compound; space group; system; functional; mean separation of the defect's phosphorus atom from 4 neighbouring oxygen atoms [Å]
HfSiO4; I41/amd; P on Si's site next to Si on Hf's site, charge -1, C1 symmetry; HSE06 at r2SCAN's lattice; 1.535